| Compound | Space group | System | Method | Remark | Surface energy σ [J/m^2] |
|---|---|---|---|---|---|
| Fe₅AlSi₄ (101) | P4/mmm, #123 | 8.1 Å thick layer | DFT-r2SCAN | doubtful: this method may have relaxed the cell to another structure than the given one | 2.57 |
| SmRh₂Ge₂ (100) | I4/mmm, #139 | 4.1 Å thick layer | PET-OMat-S (machine-learned potential) | - | 1.37 |
| TaWCr₂ (110) | Fm-3m, #225 | 6.4 Å thick layer | DFT-PBEsol | - | 3.43 |
| MgYGe (001) | I4/mmm, #139 | 7.6 Å thick layer | WC | doubtful: it includes the strain energy of another functional's geometry | 0.99 |